Simulation summary

Crystal  Symmetry  Method  ε″ (interband, 0.5 eV)  ε″ (interband, 0.75 eV)  ε″ (interband, 1 eV)  ε″ (interband, 1.25 eV)  ε″ (interband, 1.5 eV)  ε″ (interband, 2 eV)
tetragonal YIr2Ga2  #129  DFT-r2SCAN  49  36  29  17  23  23